Calculated properties

| crystal | space group | method | remark | mixing enthalpy with respect to Pmn21 Cu2ZnSiS4 and Pmn21 Cu2ZnSiSe4 [meV atom⁻¹] |
|---|---|---|---|---|
| ordered Cu2ZnSiSe0.5S3.5 | Pm | optB88-vdW | doubtful: it includes the strain energy of another functional's geometry | 5.295 |